Calculations on Na2Rh3O6 (C2/m) with r²SCAN yield a DOS at the Fermi level of 0.32 per eV per atom.